Interstitial Ta in 4H-SiC in P63mc (4H polytype, charge +1) was studied in r2SCAN, where its Bader effective charge of an individual C atom at a distance of 2.1 Å from the defect center equals -2.45 e, its C Bader charge averaged over 2 atoms located 2.2 Å from the center of the defect equals -2.58 e, its Bader charge of one Si atom 2.3 Å from the defect center (lower value of the 2 types at that distance) equals 2.31 e, its 2-atom average QTAIM charge for the higher-valued of 2 kinds of Si site 2.3 Å from the defect centre equals 2.51 e, its C Bader charge averaged over 2 atoms located 2.4 Å from the center of the defect equals -2.62 e and its Bader effective charge of an individual C atom at a distance of 2.5 Å from the defect center equals -2.63 e.
Within PBEsol on r2SCAN geometries, one additional Li atom in an amorphous borosilicate network with four B atoms per 15 Si atoms (in the 0 charge state, mean over the most stable site of each cell) (remark: not checked against measurements; the glass is a bond-switching model; charge or spin leaves the guest in some cells) is found to have a heat of solution relative to bulk Li of 0.48 eV and a solution energy relative to an isolated Li atom of -1.19 eV.
a trivalent carbon defect bonded to three silicon atoms near the interface of SiO₂ on the polar faces of 4H-SiC (0.8 Å into the 4H-SiC from interface 2, the C face, (000-1), of 4H-SiC against SiO2, total charge 0, reaction: C• + H2O → C-OH + H) was studied in HSE06 (remark: one path at one site in one model; not checked against measurements), where its forward activation energy equals 2.43 eV, its barrier height for the reverse reaction equals 0.87 eV and its energy difference between final and initial states, E_f − E_i equals 1.56 eV.
the reaction Al(N(CH3)2)2(Cp)* → Al(N(CH3)2)(Cp)* + N(CH3)2* on Al/Ni-terminated NiAl(110) was studied in harmonic transition-state theory on rev-vdW-DF2 (remark: this method missed its lab check on barriers), where its log10 of the forward rate constant in s⁻¹ at 200 °C equals 6.6, its log10 of the forward rate constant in s⁻¹ at 300 °C equals 7.8, its log10 of the forward rate constant in s⁻¹ at 400 °C equals 8.6, its log10 of the reverse rate constant in s⁻¹ at 300 °C, per site at unit coverages equals 7.6 and its log10 of the reaction probability per gas-surface collision at 300 °C equals 0.0.
Silicon substituting for nitrogen (Si_N) in orthorhombic Ta₃N₅ (occupying 8f with 4 Ta neighbours at an average 2.12 Å) was studied in r2SCAN (remark: this charge state isn't settled), where its closest silicon–nitrogen distance, charge state +1 equals 1.84 Å, its off-centre displacement of the Si atom at charge +1 equals 2.27 Å, its closest silicon–nitrogen distance, charge state -1 equals 1.83 Å and its off-centre displacement of the Si atom at charge -1 equals 2.26 Å.
Within DD-PBE0 on HSE06 geometries, the tin–vacancy pair (V_Si–Sn_Si) in Si (charge 0, spin 1, about D3d symmetry, nucleus: Sn with 6 Si at 2.86 Å, part of the defect, 2.86 Å from the atom with the most spin) (remark: the ground state is unsure) is found to have a site spin magnetisation (Voronoi-cell integration) of 0.003 electrons.
Within rev-vdW-DF2//r2SCAN+rVV10, the reaction Zr* + 4 F* + 4 CH4(g) → Zr vacancy + Zr(CH3)4(g) + 4 HF(g) at a top Zr atom (originally bonded to 6 F) on β-ZrF₄ (1̄11) surface (surface area of 1.80 nm² per cell) (remark: r2SCAN+rVV10 missed its lab check on which materials etch) is found to have an overall reaction energy per atom removed of 11.84 eV.
Within r2SCAN+rVV10//rev-vdW-DF2, the reaction Ru(cyclo[CCHCHCHCH])(Cp)* → Ru(Cp)* + cyclo[CCHCHCHCH]* on Ru/Si-terminated CsCl-type RuSi(110) (remark: this method puts whole depositions too far uphill) is found to have a reaction energy at infinite separation of the adsorbed species of 0.37 eV.
Within r2SCAN, GaN:Ge (P63mc, [Ge] = 1.2×10²¹ cm⁻³, 2.78% of N sites) (without spin-orbit coupling, periodic arrangement of neutral dopant atoms, undoped bulk r2SCAN cell dimensions) (remark: not checked against measurements; the valence band edge is ill-defined) is found to have a theoretical mean energy of the second-lowest minority-spin impurity band in the gap (above the valence band edge) of 1.33 eV, a theoretical bottom of the second-lowest minority-spin impurity band in the gap (above the valence band edge) of 1.20 eV, a theoretical top of the second-lowest minority-spin impurity band in the gap (above the valence band edge) of 1.51 eV, a filling of the second-lowest minority-spin impurity band in the gap of 13 %, a share on Ge of the second-lowest minority-spin impurity band in the gap of 30 % and a share of the second-lowest minority-spin intragap impurity band carried by the host atoms adjacent to the Ge dopant of 25 %.
An F atom (in F4W; bonded to W; one of 4 alike) of the adsorbed product of the step WF5* → WF4* + F* (earlier: WF6 dissociates at its bond to F) on bare Ir(111) (coverage 0.98 per nm²) was studied in RPBE ΔSCF on r2SCAN+rVV10 geometries (remark: its lab check passed, but had no case like this; the product may have lower forms), where its F 1s XPS peak position on a Fermi-referenced binding-energy scale calibrated with one measured line equals 684.20 eV.
Within PBE0-D3(BJ)/SMD//B3LYP-D4, aqueous Ge-H bond hydrolysis in GeH(GeH₃)₂-H (a Ge model cluster) (1 further explicit water, in pure water, direct path with no adduct) (remark: this method missed its lab check; the change with temperature is unreliable; ωB97M-V's barriers for Ge and SiGe are far above those from measured etch rates) is found to have a log10 of the pseudo-first-order Eyring rate constant per bond in s⁻¹ at 80 °C in pure water of -18.6 and a log10 of the pseudo-first-order Eyring rate constant per bond in s⁻¹ at 160 °C in pure water of -14.0.
Within LC-ωPBE-D3(BJ)/SMD//B3LYP-D4, the aqueous cleavage of the Zn-O bond of Zn(OH)(H2O)2-OGa(OH)2(H2O) (a cluster model of an oxide of In, Ga, Zn or Sn, such as IGZO or ITO) by oxalic acid (1 M etchant, 3 extra explicit solvent waters, competing path to the lowest found, bond from metal to incoming group forms first) (remark: this method missed its lab check; rough, as a constrained structure stands in for a saddle; the metal has fewer neighbors than in many solids, so may react far more easily than its film; the metal may hold too few waters; ωB97M-V's barriers on metals are below measured ones; forms with a further bridge, which can be much lower, were left out) is found to have a ΔG‡(25 °C, largest rise from reactants or any earlier minimum) of 26.6 kJ mol⁻¹.
Within r2SCAN+rVV10, interstitial Ag in 2H-WS2 in P63/mmc is found to have a Bader charge of the Ag atom in charge state +1 of 0.58 e and a Bader charge of the Ag atom in charge state 0 of 0.50 e.
*Mo(H₂O)(NH) → *Mo(NH) + *H₂O on β-Mo₂N(001) (Mo/N-terminated) was studied in RPBE//rev-vdW-DF2, where its reaction barrier measured from the adsorbed reactant equals 0.52 eV.
Within PBEsol, polar orthorhombic ZrO₂ with C substituting for 3.12% of the cations (0 GPa, Zr₃₁CO₆₄ quasirandom supercell, single configuration) is found to have an average low-frequency dielectric constant at constant strain of 25.5, a clamped static relative permittivity along a (long axis) of 22.2, a low-frequency dielectric constant along [010], clamped cell of 26.8 and a static dielectric constant along the polar c axis at fixed strain of 27.4.
Within transition-state theory on ωB97M-V//PBE0-D3(BJ), the gas-phase reaction Sn(OiPr)4 + NH3 → Sn(NH2)(OiPr)3 + iPrOH (remark: not checked against measurements; the saddle lies below the separated products; the barrier from the reactants' complex may be much higher) is found to have a log10(k′/s⁻¹), with k′ the pseudo-first-order rate constant at 100 Pa co-reactant and 200 °C of 0.6, a log10(k′/s⁻¹), with k′ the pseudo-first-order rate constant at 100 Pa co-reactant and 300 °C of 0.9 and a log10(k′/s⁻¹), with k′ the pseudo-first-order rate constant at 100 Pa co-reactant and 400 °C of 1.2.